Simulation summary

Q: What does revPBE+D3(BJ) give for rhombohedral Cd2SeTe [R-3m, No. 166]?
A: The near-Fermi-level density of states (DOS, window half-width ≈ 0.2 eV) is 0.296 states/eV per atom and the average band velocity magnitude at E_F is 4.574 10⁵ m/s.

Q: What does PBE give for tetragonal Mg6Zn2CN [P4/mmm, No. 123]?
A: The near-Fermi-level density of states (DOS, window half-width ≈ 0.2 eV) is 0.331 states/eV per atom.

Task: estimate the r2SCAN result for orthorhombic TiMoAl2 [Pmmm, No. 47] (at 3 GPa).
Answer: near-Fermi-level density of states (DOS, window half-width ≈ 0.2 eV) 0.484 states/eV per atom

Q: What does LDA give for tetragonal Fe4RhCo3 [P4/mmm, No. 123] (ε_biax = -2.4% in the (001) plane)?
A: The near-Fermi-level density of states (DOS, window half-width ≈ 0.2 eV) is 1.081 states/eV per atom, the electron spin polarization in an energy window around E_F is -59.01 % and the maximum atom-resolved spin moment is 2.667 Bohr magnetons.

Task: estimate the PBE result for rhombohedral Sn2Pb3Si3 [R3m, No. 160] (ε_biax = +1% in the (0001) plane).
Answer: near-Fermi-level density of states (DOS, window half-width ≈ 0.2 eV) 0.143 states/eV per atom, E(ε) − E(0) 1.755 meV atom⁻¹ and average in-plane stress (tensile positive) 0.831 GPa

Q: What does PBEsol give for orthorhombic MgCuZn [Imma, No. 74] (ε_biax = +0.8% in the (001) plane)?
A: The near-Fermi-level density of states (DOS, window half-width ≈ 0.2 eV) is 0.243 states/eV per atom, the E(ε) − E(0) is 0.870 meV atom⁻¹ and the average in-plane stress (tensile positive) is 1.296 GPa.

Q: What does PBE give for AuCu3-type LaPb3?
A: The near-Fermi-level density of states (DOS, window half-width ≈ 0.2 eV) is 0.643 states/eV per atom, the polarization-averaged intraband plasma energy is 6.347 eV and the directionally averaged resistivity–mean free path product is 10.62 10⁻¹⁶ Ω m².

Q: What does MS2 give for L12 TiPt3 [Pm-3m, No. 221] (ε_biax = +2.4% in the (001) plane)?
A: The near-Fermi-level density of states (DOS, window half-width ≈ 0.2 eV) is 0.355 states/eV per atom and the average band velocity magnitude at E_F is 2.971 10⁵ m/s.

Q: What does PBE+D3 give for hexagonal SbAgSn2Al2 [P-6m2, No. 187] (at 3 GPa) (remark: doubtful)?
A: The near-Fermi-level density of states (DOS, window half-width ≈ 0.2 eV) is 0.337 states/eV per atom.

Task: estimate the r2SCAN result for hexagonal Hg [P6/mmm, No. 191] (uniaxial strain ε = -1.6% along [0001]) (remark: doubtful).
Answer: near-Fermi-level density of states (DOS, window half-width ≈ 0.2 eV) 0.147 states/eV per atom

Q: What does rev-vdW-DF2 give for rhombohedral CrBC [R-3m, No. 166]?
A: The near-Fermi-level density of states (DOS, window half-width ≈ 0.2 eV) is 0.688 states/eV per atom.

Q: What does r2SCAN give for cubic TiNi2Au [Fm-3m, No. 225]?
A: The near-Fermi-level density of states (DOS, window half-width ≈ 0.2 eV) is 0.943 states/eV per atom and the average band velocity magnitude at E_F is 3.391 10⁵ m/s.

Q: What does r2SCAN give for CoB [Pnma] (-3.6% uniaxial strain along [100]) (remark: doubtful)?
A: The near-Fermi-level density of states (DOS, window half-width ≈ 0.2 eV) is 0.104 states/eV per atom.

Q: What does r2SCAN give for rhombohedral FeVO3 [R3c, No. 161] (ε_biax = +3% in the (0001) plane)?
A: The near-Fermi-level density of states (DOS, window half-width ≈ 0.2 eV) is 0.922 states/eV per atom, the electron spin polarization in an energy window around E_F is 5.39 %, the maximum atom-resolved spin moment is 3.888 Bohr magnetons and the average in-plane stress (tensile positive) is 10.15 GPa.

Task: estimate the r2SCAN result for FeB-type TiSi [Pnma] (+2% uniaxial strain along [001]).
Answer: near-Fermi-level density of states (DOS, window half-width ≈ 0.2 eV) 0.292 states/eV per atom, E(ε) − E(0) 5.040 meV atom⁻¹ and σ (uniaxial, tension positive) 5.489 GPa

Q: What does PBEsol give for IrCuAl2 [Cmme] (+2.4% biaxial strain in the (010) plane)?
A: The near-Fermi-level density of states (DOS, window half-width ≈ 0.2 eV) is 0.095 states/eV per atom, the E(ε) − E(0) is 17.09 meV atom⁻¹ and the average in-plane stress (tensile positive) is 8.272 GPa.